Simulation summary

Al9CoMo2 (P1, No. 1), neutral aluminum-site vacancy (site 2 of 5), 36-atom supercell
functional: HSE
D(E) averaged from about 0.4 eV below to about 0.4 eV above E_F: 0.312 states/eV per atom